orthorhombic Ti3B4 (001) grown on orthorhombic GeSe (100) by r2SCAN+rVV10 (remark: this method failed a lab check: work of separation) => work of separation 1.97 J/m2
Pm-3m VIr3(110) on Pnma CaTiO3(100) by r2SCAN+rVV10 (remark: this method failed a lab check: work of separation) => work of separation 2.40 J/m2
cubic ZnS (110) grown on trigonal Pr2O2S (01-11) by r2SCAN+rVV10 => work of separation 0.75 J/m2, shortest distance across the interface 1.98 Å, interface dipole Δ 1.16 eV
InSe (0001) [P-6m2] grown on tetragonal Dy2O2Te (102) by r2SCAN+rVV10 => work of separation 0.38 J/m2, shortest distance across the interface 3.28 Å, interface dipole Δ 0.57 eV
Pbcn CaNb2O6(100) on R-3m Ba3As2O8(0001) by r2SCAN+rVV10 => work of separation 1.42 J/m2, shortest distance across the interface 2.28 Å, interface dipole Δ -0.84 eV
monoclinic V2Se9 (110) grown on hexagonal LaBr3 (10-11) by r2SCAN+rVV10 => work of separation 0.22 J/m2, shortest distance across the interface 2.55 Å, interface dipole Δ -0.38 eV
cubic GaP (110) grown on orthorhombic BaTiO3 (010) by r2SCAN+rVV10 => work of separation 1.24 J/m2, shortest distance across the interface 1.97 Å, interface dipole Δ 2.12 eV
RuAl (110)/ZrN (001) interface by r2SCAN+rVV10 => work of separation 2.96 J/m2, work of adhesion (lesser of the work of separation and twice the metal surface energy) 2.96 J/m2, Young's contact angle 84 deg, interlayer distance at the interface 2.41 Å
Cu(001) on ZrN(001) (rock salt structure) by r2SCAN+rVV10 => work of separation 2.37 J/m2, work of adhesion (lesser of the work of separation and twice the metal surface energy) 2.37 J/m2, Young's contact angle 80 deg, interlayer distance at the interface 2.34 Å
Cmmm Nb5B6(010) on I4/mcm Ni2B(101) by r2SCAN+rVV10 => work of separation 5.30 J/m2, shortest distance across the interface 2.26 Å, contact potential difference V_CPD -1.00 eV
cubic HoRh (100) grown on orthorhombic Ca3Ti2O7 (100) by r2SCAN+rVV10 (remark: this method failed a lab check: work of separation) => work of separation 1.49 J/m2
TiN (001)/Si-terminated V3Si (111) interface by r2SCAN+rVV10 => work of separation 2.53 J/m2, work of adhesion (lesser of the work of separation and twice the metal surface energy) 2.53 J/m2, Young's contact angle 65 deg, interlayer distance at the interface 1.75 Å
I4/mcm W5Si3(110) on P63mc CuI(11-20) by r2SCAN+rVV10 (remark: this method failed a lab check: work of separation) => work of separation 1.44 J/m2
cubic PaAs (100) grown on trigonal SrMg2Sb2 (0001) by r2SCAN+rVV10 (remark: this method failed a lab check: work of separation) => work of separation 1.16 J/m2
orthorhombic InBr (110) grown on cubic ScAuSn (110) by r2SCAN+rVV10 => work of separation 1.31 J/m2, shortest distance across the interface 2.68 Å, interface dipole Δ -0.42 eV
P41212 MgAs4(100) on F-43m SiGe(110) by r2SCAN+rVV10 => work of separation 1.13 J/m2, shortest distance across the interface 2.34 Å, interface dipole Δ -0.91 eV